DFT results

[DFT (r2SCAN)] monoclinic Pb₂O₅Se (C2/m, monoclinic): hole effective mass at 4° from the c axis = 1.3 mₑ, hole effective mass along b = 1.8 mₑ, hole mass 4° off the bc-plane normal = 6.3 mₑ
[DFT (r2SCAN)] tetragonal AlInTiHf (P4mm, tetragonal): saturation magnetic polarisation J_s = 0.059 T, spin polarization at the Fermi level = -33 %
[DFT (r2SCAN)] triclinic Ta₆Al₈O₂₇F (P1, triclinic): saturation magnetic polarisation J_s = 0.027 T
[r²SCAN+U] Bi3FeO6 (Cmc21): average QTAIM atomic volume of Bi = 18.6 Å³, average QTAIM atomic volume of Fe = 10.5 Å³, average QTAIM atomic volume of O = 14.7 Å³